We ran r²SCAN on Ga8Fe4La [I4/mmm, #139] and found that its field gradient Vzz (La) is 10.8 ×10²¹ V/m², its field gradient's asymmetry (La) is 0.00, its quadrupole coupling size (La) is 53.9 MHz, its highest NQR line (La) is 11.6 MHz, its field gradient Vzz (Fe) is -3.27 ×10²¹ V/m² and its field gradient's asymmetry (Fe) is 0.80.
We ran r2SCAN+U+rVV10 on C6H4CuN2O10 [C2/c] and found that its field gradient Vzz (Cu) is -24.1 ×10²¹ V/m², its field gradient's asymmetry (Cu) is 0.04, its quadrupole coupling size (Cu) is 128 MHz, its highest NQR line (Cu) is 64.2 MHz, its field gradient Vzz (N) is -1.94 ×10²¹ V/m² and its field gradient's asymmetry (N) is 0.65.
When RhCrTa2 [P4/mmm, #123] is calculated with r²SCAN, the field gradient Vzz (Ta) is 1.56 ×10²¹ V/m², the field gradient's asymmetry (Ta) is 0.00, the quadrupole coupling size (Ta) is 119 MHz, the highest NQR line (Ta) is 25.6 MHz, the field gradient Vzz (Cr) is 2.53 ×10²¹ V/m² and the field gradient's asymmetry (Cr) is 0.00.
When Fe2ZrGeC [Cmcm, #63] is calculated with r²SCAN, the field gradient Vzz (Ge) is 5.51 ×10²¹ V/m², the field gradient's asymmetry (Ge) is 0.52, the quadrupole coupling size (Ge) is 26.1 MHz, the highest NQR line (Ge) is 4.25 MHz, the field gradient Vzz (C) is -2.35 ×10²¹ V/m² and the field gradient's asymmetry (C) is 0.29.
We ran r2SCAN+U on Mn3Al2Si3O12 [Ia-3d] and found that its field gradient Vzz (Mn) is -3.76 ×10²¹ V/m², its field gradient's asymmetry (Mn) is 0.24, its quadrupole coupling size (Mn) is 30.0 MHz, its highest NQR line (Mn) is 8.90 MHz, its field gradient Vzz (Al) is 0.61 ×10²¹ V/m² and its field gradient's asymmetry (Al) is 0.00.
We ran r²SCAN on YCo2Al [Pmma] and found that its field gradient Vzz (Y) is 4.25 ×10²¹ V/m², its field gradient's asymmetry (Y) is 0.20, its field gradient Vzz (Al) is 1.51 ×10²¹ V/m², its field gradient's asymmetry (Al) is 0.20, its quadrupole coupling size (Al) is 5.34 MHz and its highest NQR line (Al) is 1.59 MHz.
We ran r²SCAN on Ba2SrO3 [Immm] and found that its field gradient Vzz (Ba) is 4.61 ×10²¹ V/m², its field gradient's asymmetry (Ba) is 0.38, its quadrupole coupling size (Ba) is 26.3 MHz, its highest NQR line (Ba) is 13.5 MHz, its field gradient Vzz (Sr) is -4.20 ×10²¹ V/m² and its field gradient's asymmetry (Sr) is 0.95.
When C13H20BNO2 [P-1, #2] is calculated with r2SCAN+rVV10, the field gradient Vzz (B) is -1.75 ×10²¹ V/m², the field gradient's asymmetry (B) is 0.14, the quadrupole coupling size (B) is 1.72 MHz, the highest NQR line (B) is 0.861 MHz, the field gradient Vzz (N) is -5.11 ×10²¹ V/m² and the field gradient's asymmetry (N) is 0.53.
When NbSbF10 [P-1, #2] is calculated with r2SCAN+rVV10, the field gradient Vzz (Nb) is -13.4 ×10²¹ V/m², the field gradient's asymmetry (Nb) is 0.46, the quadrupole coupling size (Nb) is 104 MHz, the highest NQR line (Nb) is 17.0 MHz, the field gradient Vzz (Sb) is -9.38 ×10²¹ V/m² and the field gradient's asymmetry (Sb) is 0.73.
We ran r2SCAN+rVV10 on Sc2KRbBr8 [R-3, #148] and found that its field gradient Vzz (Rb) is -2.22 ×10²¹ V/m², its field gradient's asymmetry (Rb) is 0.00, its quadrupole coupling size (Rb) is 7.18 MHz, its highest NQR line (Rb) is 3.59 MHz, its field gradient Vzz (K) is 0.179 ×10²¹ V/m² and its field gradient's asymmetry (K) is 0.00.
When Au4Ba7P [Cm, #8] is calculated with r²SCAN, the field gradient Vzz (P) is -0.73 ×10²¹ V/m² and the field gradient's asymmetry (P) is 0.57.
When Zn4ZrMg2 [Immm, #71] is calculated with r²SCAN, the field gradient Vzz (Mg) is -0.30 ×10²¹ V/m², the field gradient's asymmetry (Mg) is 0.92, the quadrupole coupling size (Mg) is 1.42 MHz, the highest NQR line (Mg) is 0.381 MHz, the field gradient Vzz (Zr) is -9.98 ×10²¹ V/m² and the field gradient's asymmetry (Zr) is 0.20.
We ran r2SCAN+rVV10 on ScZnCsSe3 [Cmcm, #63] and found that its field gradient Vzz (Cs) is 7.49 ×10²¹ V/m², its field gradient's asymmetry (Cs) is 0.40, its quadrupole coupling size (Cs) is 0.622 MHz, its highest NQR line (Cs) is 0.131 MHz, its field gradient Vzz (Zn) is -2.87 ×10²¹ V/m² and its field gradient's asymmetry (Zn) is 0.24.
We ran r2SCAN+rVV10 on Zn2CuSbSe4 [I-42m, #121] and found that its field gradient Vzz (Se) is -8.26 ×10²¹ V/m² and its field gradient's asymmetry (Se) is 0.88.
We ran r2SCAN+rVV10 on RhTe2S6 [C2/m, #12] and found that its field gradient Vzz (Rh) is 1.49 ×10²¹ V/m², its field gradient's asymmetry (Rh) is 0.34, its field gradient Vzz (Te) is -15.7 ×10²¹ V/m² and its field gradient's asymmetry (Te) is 0.40.
When SiNF [Pmn2_1, #31] is calculated with r2SCAN+rVV10, the field gradient Vzz (F) is 11.0 ×10²¹ V/m² and the field gradient's asymmetry (F) is 0.09.
When RhCuNa2Cl6 [R3, #146] is calculated with r²SCAN, the field gradient Vzz (Cu) is -0.72 ×10²¹ V/m², the field gradient's asymmetry (Cu) is 0.00, the quadrupole coupling size (Cu) is 3.82 MHz, the highest NQR line (Cu) is 1.91 MHz, the field gradient Vzz (Rh) is -0.54 ×10²¹ V/m² and the field gradient's asymmetry (Rh) is 0.00.
When K6O5AsCl [F-43m, #216] is calculated with r²SCAN, the field gradient Vzz (K) is 4.72 ×10²¹ V/m², the field gradient's asymmetry (K) is 0.24, the quadrupole coupling size (K) is 6.88 MHz, the highest NQR line (K) is 3.47 MHz, the field gradient Vzz (As) is 0.00 ×10²¹ V/m² and the field gradient Vzz (Cl) is 0.00 ×10²¹ V/m².
We ran r2SCAN+rVV10 on C7H3Br2NO5 [P2_1/c, #14] and found that its field gradient Vzz (N) is -1.88 ×10²¹ V/m², its field gradient's asymmetry (N) is 0.59, its quadrupole coupling size (N) is 0.927 MHz and its highest NQR line (N) is 0.833 MHz.
When Zn2AgHf [Cmcm, #63] is calculated with r²SCAN, the field gradient Vzz (Zn) is 1.84 ×10²¹ V/m², the field gradient's asymmetry (Zn) is 0.04, the quadrupole coupling size (Zn) is 5.42 MHz and the highest NQR line (Zn) is 1.62 MHz.
When LuKGe2O6 [C2/c, #15] is calculated with r²SCAN, the field gradient Vzz (K) is 1.84 ×10²¹ V/m², the field gradient's asymmetry (K) is 0.02, the quadrupole coupling size (K) is 2.68 MHz, the highest NQR line (K) is 1.34 MHz, the field gradient Vzz (Lu) is 12.6 ×10²¹ V/m² and the field gradient's asymmetry (Lu) is 0.33.
When InFeCu2Te4 [I-4, #82] is calculated with r2SCAN+rVV10, the field gradient Vzz (Te) is 19.3 ×10²¹ V/m² and the field gradient's asymmetry (Te) is 0.31.
When Pd6MgP [R-3, #148] is calculated with r²SCAN, the field gradient Vzz (Mg) is 0.50 ×10²¹ V/m², the field gradient's asymmetry (Mg) is 0.00, the quadrupole coupling size (Mg) is 2.42 MHz, the highest NQR line (Mg) is 0.726 MHz, the field gradient Vzz (P) is -1.00 ×10²¹ V/m² and the field gradient's asymmetry (P) is 0.00.
We ran r²SCAN on Zn4Eu8Ba5O21 [I4/m, #87] and found that its field gradient Vzz (Zn) is 3.49 ×10²¹ V/m², its field gradient's asymmetry (Zn) is 0.38, its quadrupole coupling size (Zn) is 10.3 MHz and its highest NQR line (Zn) is 3.01 MHz.
When AcSr3Sb2N [Immm, #71] is calculated with r2SCAN+rVV10, the field gradient Vzz (Ac) is -71.6 ×10²¹ V/m², the field gradient's asymmetry (Ac) is 0.04, the field gradient Vzz (Sb) is -5.68 ×10²¹ V/m², the field gradient's asymmetry (Sb) is 0.22, the quadrupole coupling size (Sb) is 74.5 MHz and the highest NQR line (Sb) is 22.2 MHz.
When KNaAuP [P21/m] is calculated with r2SCAN+rVV10, the field gradient Vzz (K) is 1.53 ×10²¹ V/m², the field gradient's asymmetry (K) is 0.61, the quadrupole coupling size (K) is 2.22 MHz, the highest NQR line (K) is 1.18 MHz, the field gradient Vzz (Na) is -0.65 ×10²¹ V/m² and the field gradient's asymmetry (Na) is 0.22.
When Rb2Li2TiS4 [P42/mcm] is calculated with r2SCAN+rVV10, the field gradient Vzz (S) is 1.19 ×10²¹ V/m², the field gradient's asymmetry (S) is 0.06, the quadrupole coupling size (S) is 2.00 MHz and the highest NQR line (S) is 1.00 MHz.
When Al4GaPt3Sr2 [P-4m2, #115] is calculated with r²SCAN, the field gradient Vzz (Sr) is 2.84 ×10²¹ V/m², the field gradient's asymmetry (Sr) is 0.62, the quadrupole coupling size (Sr) is 20.9 MHz, the highest NQR line (Sr) is 3.38 MHz, the field gradient Vzz (Ga) is -7.01 ×10²¹ V/m² and the field gradient's asymmetry (Ga) is 0.00.
We ran r2SCAN+U+rVV10 on Ba2FeO3Br [P4/nmm] and found that its field gradient Vzz (Fe) is 1.11 ×10²¹ V/m², its field gradient's asymmetry (Fe) is 0.01, its field gradient Vzz (Br) is 4.47 ×10²¹ V/m², its field gradient's asymmetry (Br) is 0.00, its quadrupole coupling size (Br) is 33.4 MHz and its highest NQR line (Br) is 16.7 MHz.
When La3OS3 [Pnma, #62] is calculated with r²SCAN, the field gradient Vzz (O) is 1.50 ×10²¹ V/m², the field gradient's asymmetry (O) is 0.65, the quadrupole coupling size (O) is 0.931 MHz and the highest NQR line (O) is 0.261 MHz.
We ran r²SCAN on Al3Cu4 [R-3, #148] and found that its field gradient Vzz (Al) is 0.13 ×10²¹ V/m², its field gradient's asymmetry (Al) is 0.12, its quadrupole coupling size (Al) is 0.476 MHz and its highest NQR line (Al) is 0.143 MHz.
When NpPaCs2Se6 [Fm-3m, #225] is calculated with r2SCAN+rVV10, the field gradient Vzz (Cs) is 0.02 ×10²¹ V/m², the field gradient Vzz (Se) is -5.80 ×10²¹ V/m² and the field gradient's asymmetry (Se) is 0.00.